First-principles data

Within spin-polarised G0W0 from HSE06, TaVO4 (space group I41md) (start: HSE06) is found to have an onset of empty d states above EC in HSE06-based G0W0 of 0.00 eV. Within spin-polarised G0W0 from HSE06, SnVO4 (space group Cmmm, no. 65) (start: HSE06) is found to have an onset of empty d states above EC in HSE06-based G0W0 of 0.00 eV. cesium tetrafluoromanganate(II) (Cs2MnF4) (space group I4/mmm, no. 139) (start: HSE06) was studied in spin-polarised G0W0 from HSE06, where its onset of empty d states above EC in HSE06-based G0W0 equals 1.88 eV. Within spin-polarised G0W0 from HSE06, Mg2MnWO6 (space group R3, no. 146) (start: HSE06) is found to have an onset of empty d states above EC in HSE06-based G0W0 of 0.00 eV. Na2MnGeO4 (space group Pc, no. 7) (start: HSE06) was studied in spin-polarised G0W0 from HSE06, where its onset of empty d states above EC in HSE06-based G0W0 equals 3.29 eV.